optB86b-vdW run on AuPbBi (P4/nmm, tetragonal) finished: volume = 26.2 A^3/atom
r²SCAN+rVV10 run on YNb3S6 (P6322, hexagonal) finished: volume = 20.0 A^3/atom
DFT-HSE06 run on Ag2NiGa2Te5 (C2, monoclinic) finished: volume = 30.0 A^3/atom
r²SCAN+rVV10 run on Hg3MoO4 (P2/c) finished: volume = 19.8 A^3/atom
DFT-r2SCAN run on thallium(I) orthovanadate (Tl3VO4) (I-43m, cubic) finished: volume = 19.1 A^3/atom
DFT-r2SCAN run on Li2Cu5S5 (C2, monoclinic) finished: volume = 15.7 A^3/atom
DFT-r2SCAN run on CaAs2P (P-1, triclinic), spin polarisation off finished: volume = 22.4 A^3/atom
DFT-r2SCAN run on Fe8Al18Si5 (R-3, rhombohedral) finished: volume = 13.4 A^3/atom